Simulation summary

With vdW-DF3-opt2, we obtain for silicon replacing niobium (Si_Nb) in cubic NbC (site fraction 1/16) (remark: doubtful: it includes the strain energy of another functional's geometry) an energy of substitution of 3.59 eV.

With BEEF-vdW, we obtain for gold replacing copper (Au_Cu) (5-fold site) in Sr2AgCu3P4 in C222 (site fraction 1/9) an energy of substitution of 0.39 eV.

Calculations on lutetium replacing scandium (Lu_Sc) (next to 5 As and 1 Te) in Sc4As3Te in Cmmm (site fraction 1/16) with r2SCAN+SOC (remark: doubtful: it includes the strain energy of another functional's geometry) yield an energy of substitution of -0.15 eV.

Calculations on zinc replacing zirconium (Zn_Zr) in ZrGeO4 in I4_1/a (site fraction 1/8) with PET-OMat-S (machine-learned potential) yield an energy of substitution of 10.37 eV.